Computed values

Task: estimate the r2SCAN+U shifted to the HSE06 gap result for CsMn2F6 [Imma].
Answer: computed onset above band gap 0.02 eV, onset of direct absorption at 10 per μm 1.42 eV, direct absorption at 589 nm 20 per μm and efficiency of an ideal solar cell 0.5 μm thick by direct absorption 30.9 %